Calculated properties

* Au2Al (Pnma): DFT (r2SCAN) theoretical density 13.73 g/cm³, decomposition energy (negative if stable) 69 meV atom⁻¹, cohesive energy of the solid 3.73 eV/atom, D(EF) 0.32 per eV per atom
* TlAgCdSe2 (P-3m1): r2SCAN+rVV10 theoretical density 7.23 g/cm³, cohesive energy of the solid 2.88 eV/atom
* NaLaS2 (I41/amd): DFT (r2SCAN) theoretical density 3.67 g/cm³, decomposition energy (negative if stable) -59 meV atom⁻¹, cohesive energy of the solid 4.86 eV/atom
* Li4B3N3Se2 (R32): DFT (r2SCAN) theoretical density 2.60 g/cm³, decomposition energy (negative if stable) 46 meV atom⁻¹, cohesive energy of the solid 5.05 eV/atom
* W2CoNiSi2 (Ama2): DFT (r2SCAN) theoretical density 12.40 g/cm³, cohesive energy of the solid 6.18 eV/atom, D(EF) 0.33 per eV per atom
* KNbCl6 (P-6c2): r2SCAN+rVV10 theoretical density 2.37 g/cm³, cohesive energy of the solid 3.70 eV/atom
* β-sodium gallate: DFT (r2SCAN) theoretical density 3.95 g/cm³, decomposition energy (negative if stable) -118 meV atom⁻¹, cohesive energy of the solid 4.46 eV/atom; vs measured: density 3.91 g/cm³ (β-NaFeO2 type)
* Cs2Li4Mo3O12 (P1): DFT (r2SCAN) theoretical density 3.24 g/cm³, decomposition energy (negative if stable) 32 meV atom⁻¹, cohesive energy of the solid 5.09 eV/atom
* Bi2CuO2I3 (P21/m): r2SCAN+rVV10 theoretical density 7.23 g/cm³, decomposition energy (negative if stable) 23 meV atom⁻¹, cohesive energy of the solid 3.26 eV/atom
* MgReH8 (Cm): DFT (r2SCAN) theoretical density 4.03 g/cm³, decomposition energy (negative if stable) 83 meV atom⁻¹, cohesive energy of the solid 2.85 eV/atom
* scheelite-type strontium molybdate: DFT (r2SCAN) theoretical density 4.69 g/cm³, decomposition energy (negative if stable) -256 meV atom⁻¹, cohesive energy of the solid 5.90 eV/atom; vs measured: density 4.662 g/cm³ (298 K)
* Mo5Re2C5 (P-6m2): DFT (r2SCAN) theoretical density 11.35 g/cm³, decomposition energy (negative if stable) 72 meV atom⁻¹, cohesive energy of the solid 6.84 eV/atom, D(EF) 0.49 per eV per atom
* Rb2Pd7As4 (R-3m): DFT (PBEsol) theoretical density 7.50 g/cm³, D(EF) 0.54 per eV per atom
* RbLi2As (Pmmn): r2SCAN+rVV10 theoretical density 2.94 g/cm³, decomposition energy (negative if stable) -12 meV atom⁻¹, cohesive energy of the solid 2.49 eV/atom
* BaPb2Cl6 (P-62c): r2SCAN+rVV10 theoretical density 5.39 g/cm³, cohesive energy of the solid 3.79 eV/atom
* Ti2FeIrSb2 (R3m): DFT (r2SCAN) theoretical density 8.76 g/cm³, decomposition energy (negative if stable) 35 meV atom⁻¹, cohesive energy of the solid 5.00 eV/atom, D(EF) 0.39 per eV per atom
* BaNb5O8 (P4/m): DFT (r2SCAN) theoretical density 6.71 g/cm³, decomposition energy (negative if stable) -3 meV atom⁻¹, cohesive energy of the solid 6.79 eV/atom, D(EF) 0.13 per eV per atom
* Ba2PbBiO6 (Fm-3m): DFT (r2SCAN) theoretical density 8.04 g/cm³, decomposition energy (negative if stable) 11 meV atom⁻¹, cohesive energy of the solid 4.57 eV/atom, D(EF) 0.08 per eV per atom
* cubic sodium chlorate: DFT (PBE) theoretical density 2.34 g/cm³, cohesive energy of the solid 3.04 eV/atom; vs measured: density 2.49 g/cm³ (FeSi type)
* Ge2TeSe (Pmc21): r2SCAN+D4 theoretical density 5.53 g/cm³, decomposition energy (negative if stable) 49 meV atom⁻¹
* YNi4CuSi3 (Cmcm): DFT (r2SCAN) theoretical density 6.48 g/cm³, decomposition energy (negative if stable) 348 meV atom⁻¹, cohesive energy of the solid 4.83 eV/atom, D(EF) 0.38 per eV per atom
* Mn2CrHf2N5 (R-3m): r2SCAN+rVV10 theoretical density 8.52 g/cm³, decomposition energy (negative if stable) 44 meV atom⁻¹, cohesive energy of the solid 6.07 eV/atom
* Th2NbVS6 (P21/c): DFT (r2SCAN) theoretical density 6.37 g/cm³, cohesive energy of the solid 5.89 eV/atom, D(EF) 0.026 per eV per atom
* rock-salt sodium fluoride: DFT (r2SCAN) theoretical density 2.88 g/cm³, decomposition energy (negative if stable) -637 meV atom⁻¹, cohesive energy of the solid 3.93 eV/atom; vs measured: density 2.8021 g/cm³ (villiaumite, X-ray), cohesive energy 761 kJ/mol, or 3.94 eV per atom (heats of formation)
* Rb3AuS (P63/mmc): r2SCAN+rVV10 theoretical density 4.54 g/cm³, decomposition energy (negative if stable) 70 meV atom⁻¹, cohesive energy of the solid 2.65 eV/atom
* LiV2Br6 (Fdd2): r2SCAN+U theoretical density 4.08 g/cm³
* Sr2LuVO6 (Cmc21): DFT (r2SCAN) theoretical density 5.38 g/cm³, decomposition energy (negative if stable) 83 meV atom⁻¹, cohesive energy of the solid 6.18 eV/atom
* GdAuSi (P-6m2): DFT (r2SCAN) theoretical density 9.95 g/cm³, decomposition energy (negative if stable) 11 meV atom⁻¹, cohesive energy of the solid 4.91 eV/atom, D(EF) 0.38 per eV per atom
* sodium lanthanum oxide (R-3m): DFT (PBE) theoretical density 4.87 g/cm³, decomposition energy (negative if stable) 46 meV atom⁻¹, cohesive energy of the solid 5.51 eV/atom
* HfTaO4Cl (P-1), without spin polarization: DFT (r2SCAN) theoretical density 6.66 g/cm³, cohesive energy of the solid 6.98 eV/atom
* Li4Y2GaSi (Pmma): DFT (PBE) theoretical density 3.02 g/cm³, decomposition energy (negative if stable) 36 meV atom⁻¹, cohesive energy of the solid 3.11 eV/atom, D(EF) 0.55 per eV per atom
* lithium monoboride (P63/mmc): DFT (r2SCAN) theoretical density 1.36 g/cm³, decomposition energy (negative if stable) 31 meV atom⁻¹, cohesive energy of the solid 4.09 eV/atom, D(EF) 0.17 per eV per atom